DFT results

In experiments on ZnSe (F-43m), the refractive index is 2.43 (below the gap) and the refractive index is 2.4 (infrared). Within DFT-r2SCAN, ZnSe (No. 160) is found to have a refractive indices for light polarised (across c) of 2.523 and a refractive indices for light polarised (along c) of 2.528.
Within r²SCAN and r²SCAN+rVV10, WMoS4 (Cmm2) is found to have a refractive indices for light polarised (along a) of 3.725, a refractive indices for light polarised (along b) of 2.305 and a refractive indices for light polarised (along c) of 3.696.
BaZrGe<sub>2</sub>O<sub>7</sub> (No. 5) was studied in DFT-r2SCAN, where its refractive indices for light polarised (at θ = 25° from z and φ = 180° from x) equals 1.856, its refractive indices for light polarised (along b) equals 1.876 and its refractive indices for light polarised (at θ = 65° from z and φ = 0° from x) equals 1.912.
ordered Mg<sub>0.5</sub>Zn<sub>0.5</sub>Te (No. 115) was studied in DFT-r2SCAN, where its refractive indices for light polarised (across c) equals 2.512 and its refractive indices for light polarised (along c) equals 2.480.